FeGeSSe (Pmc2_1, No. 26) / revPBE (remark: not the ground state) / theoretical electronic band gap 0.00 eV
ScInN2 (scandium indium nitride) (C2/m, No. 12), -0.5% (001) biaxial strain / PBEsol / energy relative to the unstrained structure 0.773 meV/atom / average in-plane stress (σxx + σyy)/2 (tensile > 0) -1.898 GPa
titanium orthosilicate (Pmma, No. 51) / r2SCAN (remark: doubtful) / me* 1.39 m0
TiW (Pm-3m) / PET-OMat-S (machine-learned potential) / volume 16.1 Å³/atom
intermetallic Mn2NiZnAl4 (Pmmm, No. 47), -1.5% (001) biaxial strain / SevenNet-0 (machine-learned potential) / energy relative to the unstrained structure 2.213 meV/atom / average in-plane stress (σxx + σyy)/2 (tensile > 0) -1.900 GPa
WMoS4, sheet, -1.5% biaxial strain in its plane / PBEsol / EA 4.01 eV
Cd3Ga2O5Cl2 (I4/mmm) / PBE+D3(BJ) (remark: doubtful) / DOS within ~0.4 eV of EF 0.049 states/eV per atom
magnesium cyanamide (R-3m, No. 166) / PBE / directional harmonic mean hole mass ⟨1/mh*⟩⁻¹ 1.218 m0
Zn3GeO4 (Cm, No. 8), at p = 8 GPa / PBEsol (remark: doubtful) / a 5.462 Å / cell parameter along the c axis 6.589 Å / mean nearest-neighbor separation 1.922 Å / shortest O–neighbor distance in the first coordination shell 1.890 Å / longest O bond length in the first coordination shell 2.125 Å
MgZnTe2 (magnesium zinc telluride) (Cm, No. 8) / PBEsol / formation energy -0.59 eV per atom
Al3InP4 (aluminum indium phosphide) (Amm2, No. 38), +1.5% [100] uniaxial strain / PBE / volume 22.3 Å³/atom
intermetallic ZnAu2PbSn2 (R3m, No. 160) / r2SCAN / formation energy -0.10 eV per atom
Sr3ZrTi2O9 (strontium zirconium titanium oxide) (P4/mmm, No. 123) / PBE / volume 13.1 Å³/atom
rock-salt silver(I) chloride (Fm-3m, No. 225), -0.5% (001) biaxial strain / TASK / directional harmonic mean hole mass ⟨1/mh*⟩⁻¹ 0.640 m0
intermetallic Ni2CuAg (F-43m, No. 216) / PBEsol / DOS within ~0.2 eV of EF 1.282 states/eV per atom / average Fermi velocity 1.671 10⁵ m/s / spin polarization near the Fermi level -40.99 % / largest atomic spin magnetic moment 0.216 μ_B
In2AsSb (P-4m2, No. 115), (001) in-plane biaxial strain of +3%, no out-of-plane cell relaxation / PBEsol (remark: doubtful) / energy relative to the unstrained structure 17.20 meV/atom